DFT results

HSE gives vanadium incorporated on the Ge sublattice in argutite (GeO2) (charge -1, spin 1, about D2h symmetry, nucleus: Ge with 6 O at 1.85 to 1.93 Å, 3.42 Å from the atom with the most spin, mean of 4 alike) (remark: the isotropic part lacks core polarization) a principal ⁷³Ge hyperfine value (smallest in size) of -3.01 MHz, a principal ⁷³Ge hyperfine value (middle in size) of -3.02 MHz and a principal ⁷³Ge hyperfine value (largest in size) of -3.38 MHz.
HSE gives the N_Ge-In_Ge complex in Ge (at the measured lattice, charge -1, spin 1/2, about C3v symmetry, nucleus: Ge with 1 N at 2.06 Å and 3 Ge at 2.49 to 2.51 Å, with the most spin, mean of 3 alike) (remark: the cell is far too small for this state; sensitive to the k-mesh; the isotropic part lacks core polarization) a principal ⁷³Ge hyperfine value (smallest in size) of -66.2 MHz, a principal ⁷³Ge hyperfine value (middle in size) of -66.3 MHz and a principal ⁷³Ge hyperfine value (largest in size) of -73.3 MHz.